First-principles data

Crystal & Space group & Case & Functional & Remark & Highest Γ-point phonon frequency [cm^-1] \\
\hline
monoclinic FePt3Pd8 & P2/m & - & PET-OMat-S (machine-learned potential) & without LO-TO splitting & 209 \\
monoclinic C2H4N4 & P21/c & pressure: 1 GPa & CHGNet 0.3.0+D3(BJ) (machine-learned potential) & without LO-TO splitting & 3075 \\
tetragonal Ti4Mn3Pd & P4/mmm & - & SevenNet-l3i5 (machine-learned potential) & without LO-TO splitting & 254 \\
ZrNi3Si2 & C2/m & - & PET-OMat-S (machine-learned potential) & without LO-TO splitting & 450 \\